crystal; space group; theory; result
intermetallic YAg₂Al₂; I4/mmm; DFT (r2SCAN); "N_4d(E_F) of Y in states/(eV·Y atom) 0.87; N_4d(E_F) of Ag in states/(eV·Ag atom) 0.066; N_3p(E_F) of Al in states/(eV·Al atom) 0.41"
strontium gold gallium germanide SrAuGa₂Ge; Imm2; DFT (r2SCAN); "N_4d(E_F) of Sr in states/(eV·Sr atom) 0.28; N_5d(E_F) of Au in states/(eV·Au atom) 0.086; N_4s(E_F) of Ga in states/(eV·Ga atom) 0.056; N_4p(E_F) of Ga in states/(eV·Ga atom) 0.33; N_4s(E_F) of Ge in states/(eV·Ge atom) 0.070; N_4p(E_F) of Ge in states/(eV·Ge atom) 0.27"
Fe3NiRh4; Pmmm; DFT (r2SCAN); "N_3d(E_F) of Fe in states/(eV·Fe atom) 0.60; N_3d(E_F) of Ni in states/(eV·Ni atom) 1.47; N_4d(E_F) of Rh in states/(eV·Rh atom) 0.30"
intermetallic Cu₂AuAl; Pmmn; DFT (r2SCAN); "N_3d(E_F) of Cu in states/(eV·Cu atom) 0.090; N_5d(E_F) of Au in states/(eV·Au atom) 0.081; N_3p(E_F) of Al in states/(eV·Al atom) 0.38"